With scalar-relativistic r2SCAN, we obtain for a free pair of neutral sodium and rhodium atoms (lowest-lying state found, classical elastic scattering, repulsive part of the interaction, Na initially at rest, vs. Rh lab kinetic energy) (remark: not checked against measurements) a nuclear stopping cross section at 548 eV of 547 eV Å², a nuclear stopping cross section at 1643 eV of 972 eV Å², a nuclear stopping cross section at 5476 eV of 1610 eV Å² and a nuclear stopping cross section at 16428 eV of 2280 eV Å².

With scalar-relativistic r2SCAN, we obtain for a free pair of neutral hydrogen and manganese atoms (lowest-lying state found, classical elastic scattering, repulsive part of the interaction, Mn initially at rest, vs. H lab kinetic energy) (remark: not checked against measurements) a nuclear stopping cross section at 102 eV of 2.76 eV Å², a nuclear stopping cross section at 306 eV of 3.82 eV Å², a nuclear stopping cross section at 1018 eV of 4.29 eV Å² and a nuclear stopping cross section at 3055 eV of 3.62 eV Å².

Calculations on a free pair of neutral potassium and molybdenum atoms (lowest-lying state found, classical elastic scattering, repulsive part of the interaction, Mo initially at rest, vs. K lab kinetic energy) with scalar-relativistic r2SCAN (remark: not checked against measurements) yield a nuclear stopping cross section at 141 eV of 236 eV Å², a nuclear stopping cross section at 422 eV of 427 eV Å², a nuclear stopping cross section at 1407 eV of 743 eV Å² and a nuclear stopping cross section at 4222 eV of 1080 eV Å².

Calculations on a free pair of neutral manganese and yttrium atoms (lowest-lying state found, classical elastic scattering, repulsive part of the interaction, Mn initially at rest, vs. Y lab kinetic energy) with scalar-relativistic r2SCAN (remark: not checked against measurements) yield a nuclear stopping cross section at 262 eV of 449 eV Å², a nuclear stopping cross section at 785 eV of 872 eV Å², a nuclear stopping cross section at 2618 eV of 1640 eV Å² and a nuclear stopping cross section at 7855 eV of 2500 eV Å².

Calculations on a free pair of neutral niobium and ruthenium atoms (lowest-lying state found, classical elastic scattering, repulsive part of the interaction, Nb initially at rest, vs. Ru lab kinetic energy) with scalar-relativistic r2SCAN (remark: not checked against measurements) yield a nuclear stopping cross section at 209 eV of 453 eV Å², a nuclear stopping cross section at 626 eV of 926 eV Å², a nuclear stopping cross section at 2088 eV of 1820 eV Å² and a nuclear stopping cross section at 6264 eV of 2900 eV Å².

Calculations on a pair of neutral Ca atoms in vacuum (lowest electronic state found, classical scattering by the repulsive part of the potential, Ca striking Ca at rest, by laboratory energy) with scalar-relativistic r2SCAN (remark: not checked against measurements) yield a nuclear stopping cross section at 200 eV of 365 eV Å², a nuclear stopping cross section at 600 eV of 604 eV Å², a nuclear stopping cross section at 2000 eV of 960 eV Å² and a nuclear stopping cross section at 6000 eV of 1280 eV Å².

With scalar-relativistic r2SCAN, we obtain for a free pair of neutral manganese and gallium atoms (lowest-lying state found, classical elastic scattering, repulsive part of the interaction, Mn initially at rest, vs. Ga lab kinetic energy) (remark: not checked against measurements) a nuclear stopping cross section at 227 eV of 401 eV Å², a nuclear stopping cross section at 681 eV of 729 eV Å², a nuclear stopping cross section at 2269 eV of 1250 eV Å² and a nuclear stopping cross section at 6807 eV of 1940 eV Å².

Calculations on a free pair of neutral beryllium and zinc atoms (lowest-lying state found, classical elastic scattering, repulsive part of the interaction, Be initially at rest, vs. Zn lab kinetic energy) with scalar-relativistic r2SCAN (remark: not checked against measurements) yield a nuclear stopping cross section at 825 eV of 314 eV Å², a nuclear stopping cross section at 2476 eV of 500 eV Å², a nuclear stopping cross section at 8255 eV of 697 eV Å² and a nuclear stopping cross section at 24764 eV of 823 eV Å².

Calculations on a free pair of neutral magnesium and calcium atoms (lowest-lying state found, classical elastic scattering, repulsive part of the interaction, Ca initially at rest, vs. Mg lab kinetic energy) with scalar-relativistic r2SCAN (remark: not checked against measurements) yield a nuclear stopping cross section at 161 eV of 244 eV Å², a nuclear stopping cross section at 482 eV of 368 eV Å², a nuclear stopping cross section at 1606 eV of 545 eV Å² and a nuclear stopping cross section at 4819 eV of 691 eV Å².

Calculations on a free pair of neutral iodine and cesium atoms (lowest-lying state found, classical elastic scattering, repulsive part of the interaction, I initially at rest, vs. Cs lab kinetic energy) with scalar-relativistic r2SCAN (remark: not checked against measurements) yield a nuclear stopping cross section at 205 eV of 695 eV Å², a nuclear stopping cross section at 614 eV of 1260 eV Å², a nuclear stopping cross section at 2047 eV of 2260 eV Å² and a nuclear stopping cross section at 6142 eV of 3540 eV Å².

Calculations on an isolated pair of neutral Cd and Cs atoms (lowest electronic state found, classical scattering by the repulsive part of the potential, Cd striking Cs at rest, by laboratory energy) with scalar-relativistic r2SCAN (remark: not checked against measurements) yield a nuclear stopping cross section at 185 eV of 523 eV Å², a nuclear stopping cross section at 554 eV of 1000 eV Å², a nuclear stopping cross section at 1846 eV of 1910 eV Å² and a nuclear stopping cross section at 5537 eV of 3070 eV Å².

With scalar-relativistic r2SCAN, we obtain for a free pair of neutral aluminum and niobium atoms (lowest-lying state found, classical elastic scattering, repulsive part of the interaction, Al initially at rest, vs. Nb lab kinetic energy) (remark: not checked against measurements) a nuclear stopping cross section at 444 eV of 585 eV Å², a nuclear stopping cross section at 1333 eV of 1010 eV Å², a nuclear stopping cross section at 4443 eV of 1620 eV Å² and a nuclear stopping cross section at 13330 eV of 2300 eV Å².